Computed values

Crystal, Symmetry, System, Method, Remark, Result, experimental value
2H-molybdenum(IV) telluride, P6₃/mmc, -, rev-vdW-DF2, -, electron effective mass m* 0.51 m0, -
K₂RbAu₃Sb₂, R3m, -, DFT (PBEsol), -, theoretical density 6.782 g/cm³; mean NN distance 3.030 Å; lattice parameter a 6.256 Å; c 21.63 Å; average nearest-neighbor distance around Rb (CN = 14) 3.685 Å; average nearest-neighbor distance around K (CN = 14) 3.841 Å, -
ReGe2, C2/m, "(100) surface, 16.0 Å film", DFT (PBEsol), -, calculated energy band gap 0.00 eV, -
zincblende cadmium monoxide, -, "(110) facet, 9.0 Å thick", r2SCAN meta-GGA, doubtful: it includes the strain energy of another functional's geometry, surface energy per unit area 0.94 J m⁻², "CdO (Fm-3m): mean surface energy = 0.5 J/m² (rough surface enthalpy from heat of dissolution of powder, heat of solution calorimetry)"